Simulation summary

* o-hafnium(IV) oxide [Pca2₁], Zr-Ta pair (Zr_Hf–Ta_Hf), charge -1, spin 1, about C1 symmetry: DD-PBE0 on HSE06 geometries (remark: the electron may be partly the host's own) net spin on all the Hf atoms 0.14 electrons, net spin on all the O atoms 0.52 electrons, net spin on all the Ta atoms 1.28 electrons, net spin on all the Zr atoms 0.06 electrons